[DFT-PBE] Ga3AlP2As2 (Cm): formation energy per atom = -0.4 eV per atom
[DFT-PBE] CuTaSe3 (Amm2, no. 38) (remark: doubtful: it includes the strain energy of another functional's geometry): formation energy per atom = -0.2 eV per atom
[DFT-PBE] In2AlP2As (I-4m2, no. 119) (remark: doubtful: it includes the strain energy of another functional's geometry): formation energy per atom = -0.3 eV per atom
[PBE+U] Sr2PrMn3O9 (C2/c, no. 15): formation energy per atom = -2.7 eV per atom
[PET-OMAD-S (machine-learned potential)] Zr2TaNb2N5 (R3m, no. 160): formation energy per atom = -1.5 eV per atom
[DFT-r2SCAN] TaWMoP3 (P3m1, no. 156) (remark: doubtful: it includes the strain energy of another functional's geometry): formation energy per atom = -0.7 eV per atom
[DFT-PBE] Nb4AlC3 (P63/mmc): formation energy per atom = -0.6 eV per atom
[MACE-MPA-0 (machine-learned potential)] cadmium metasilicate (R32, no. 155): formation energy per atom = -1.9 eV per atom [experiment: CdSiO3 (phase not stated): formation enthalpy -1189 kJ/mol (298 K)]
[DFT-PBEsol] Al5N3As2 (I-4m2, no. 119): formation energy per atom = -0.8 eV per atom
[PBE+U] Cs4Co2O5 (C2/c, no. 15): formation energy per atom = -1.5 eV per atom
[PBE+U] Na2CoSnO4 (Pc): formation energy per atom = -1.8 eV per atom
[PET-MAD-S 1.6 (machine-learned potential)] CdHgAsI (R3m, no. 160): formation energy per atom = -0.3 eV per atom